First-principles data

1. ScTiSbO6 in P-31c, Ti on Sc's site: r2SCAN with HSE06 band edges ε(+/0) − Ev 3.48 eV, donor ionization energy (+/0) 0.95 eV, acceptor ionization energy (0/-) 3.93 eV, Ec − ε(0/-) 0.51 eV
2. Lu5GaS9 in P-1, missing Ga atom (VGa): HSE06 hybrid DFT ε(3+/2+) − Ev 0.34 eV, Ec − ε(3+/2+) 2.42 eV, ε(2+/+) − Ev 0.41 eV, Ec − ε(2+/+) 2.35 eV, ε(+/-) − Ev 1.35 eV, Ec − ε(+/-) 1.41 eV